Simulation summary

HfTi3Se8 (P-3m1); LDA; average volume per atom 20.7 Å³/atom
CsMo3S3 (P63/m), Sb substituting for Mo, 1 in 12; PBEsol; total spin magnetic moment of the cell 0.999 Bohr magnetons; maximum atom-resolved spin moment 0.185 Bohr magnetons
Mg2Zn3SSe4 (No. 44); PET-OMat-S (machine-learned potential) (remark: without LO-TO splitting); highest optical phonon frequency at Γ 351 cm⁻¹
Sc2CoGa (Fm-3m), (110) surface, 4.5 Å film; MACE-MPA-0 (machine-learned potential) (remark: not the ground state); surface energy σ 1.03 J m⁻²
anticotunnite caesium sulphide(110), t_film = 13.5 Å; HSE06; ionization potential (IP) 3.08 eV
V5Al (C2/m), Ta substituting for V (site 2 of 3), 1 in 20; PBEsol; density of electronic states g(E) within roughly 0.4 eV on either side of the Fermi level 1.097 states/eV per atom
MoRh3Al2(110) (No. 123), t_film = 4.0 Å; r2SCAN; mean NN distance 2.520 angstrom; slab thickness between the outermost nuclei 2.117 angstrom; minimum nearest-neighbour distance 2.514 angstrom
Zr5Ga2Sb (No. 69), Ge substitutional on Sb, substituted fraction x = 1/4; BEEF-vdW; energy of substitution 0.23 eV
Mo3VSeTe7 (No. 156), neutral Mo vacancy (site 2 of 3), calculated in a cell of 36 atoms; r²SCAN+rVV10 (remark: doubtful: the moment doesn't fit the electron count, so bands are partly filled on this k-mesh); total spin magnetic moment of the cell 6.886 Bohr magnetons; maximum atom-resolved spin moment 1.206 Bohr magnetons
Sr2Zn7Al (No. 21); HSE03; density of electronic states g(E) within roughly 0.4 eV on either side of the Fermi level 0.438 states/eV per atom
TlHfS2F (P21/m), (010) surface, 5.5 Å film; r2SCAN; ionization potential (IP) 5.69 eV
IrRh2Zn(100) (No. 139), t_film = 3.8 Å; optPBE-vdW; electron work function 5.09 eV
Ti4Cu2O (Fd-3m), Co substituting for Cu, 1 in 8; r2SCAN; energy of substitution -0.41 eV
CsAuTeSe2 (C2/c); PBEsol; harmonic average of the effective mass of holes over crystal directions 0.419 m_0; G_VRH 8.09 GPa; Young's modulus (Voigt–Reuss–Hill average) 21.01 GPa; isotropic Poisson ratio (VRH) 0.299; aggregate compressional wave velocity V_P 2.095 km/s
ScRuGa5 (P4/mmm), Hf substituting for Sc, 1 in 4; r2SCAN; energy of substitution 0.53 eV
CuAg3P4Se4 (Pm); PET-OMat-S (machine-learned potential); G_VRH 16.21 GPa; Young's modulus (Voigt–Reuss–Hill average) 43.99 GPa; maximum zone-centre phonon frequency ω_max of the modelled cell 395.8 cm⁻¹; enthalpy of mixing ΔH_mix from the Pnma end members CuPSe and AgPSe 7.929 meV atom⁻¹; isotropic Poisson ratio (VRH) 0.357; aggregate compressional wave velocity V_P 3.785 km/s